First-principles data

Within HSE06 on r2SCAN geometries, an O atom (bonded to 2 In and 2 Zn; 2.97 Å from the defect) at an O vacancy (charge +2; the missing O was bonded to 1 In and 3 Zn; nearest metals In at 2.0 Å, Zn at 2.0 Å, Zn at 2.3 Å, Zn at 3.1 Å and Zn at 3.2 Å) in amorphous InGaZnO4 with a low mass density of 4.75 g cm⁻³ (remark: such values missed their lab check; a learned potential made the glass; the sign means little, as η is near 1) is found to have an oxygen-17 quadrupolar coupling C_Q of 2.66 MHz.
An O atom (bonded to 1 In and 2 Zn; 3.81 Å from the defect) at an O vacancy holding one H (charge +1; as H on metal; the missing O was bonded to 2 In and 2 Zn; nearest metals Zn at 1.8 Å, Zn at 1.9 Å, In at 2.0 Å, In at 2.6 Å and In at 3.7 Å) in amorphous phase of In-Ga-Zn-O with 4:2:3 cation stoichiometry was studied in LAK on r2SCAN geometries (remark: such values missed their lab check; a learned potential made the glass), where its oxygen-17 quadrupolar coupling C_Q equals 4.55 MHz.
Within LAK on r2SCAN geometries, an O atom (bonded to 2 In and 2 Ga; 2.37 Å from the defect) at an O vacancy holding two H (charge +2; as one H on metal and a hydroxyl; the missing O was bonded to 2 In, 1 Ga and 1 Zn; nearest metals Zn at 2.0 Å, Ga at 2.1 Å, In at 2.5 Å, In at 2.9 Å and Ga at 3.2 Å) in amorphous phase of In-Ga-Zn-O with 1:2:1 cation stoichiometry (remark: such values missed their lab check; a learned potential made the glass) is found to have an oxygen-17 quadrupolar coupling C_Q of -3.29 MHz.